Simulation summary

## AgAuMgSr (R3m, #160), (112̄0) surface, 7.0 Å thick
DFT-PBEsol results
work function: 3.5 eV

## FePdSb₄ (P2₁/c, #14), (010) surface, 9.5 Å thick
DFT-PBEsol results
remark: doubtful: the cells may differ in a second way, such as a distortion that only some of them made, so their differences needn't come from the stated change
work function: 4.4 eV

## B₂Fe₅ (Cmmm, #65), (100) surface, 7.2 Å thick
DFT (r2SCAN) results
work function: 4.1 eV

## Bi₂OSc₄ (I4/mmm, #139), (100) surface, 4.3 Å thick
hybrid DFT (HSE06) results
work function: 3.6 eV

## AgCuSb (I4/mmm, #139), (001) surface, 12.6 Å thick
DFT (r2SCAN) results
work function: 4.3 eV

## AgInTiS3 (Cmcm), (010) surface, 7.6 Å film
DFT (LDA) results
work function: 4.7 eV

## ReGaSi (P4/nmm), (110) surface, 6.7 Å film
r2SCAN+rVV10 results
work function: 4.4 eV

## Co₂Ni₂Ru₃ (R3̄m, #166), (0001) surface, 14.3 Å thick
DFT (r2SCAN) results
work function: 4.6 eV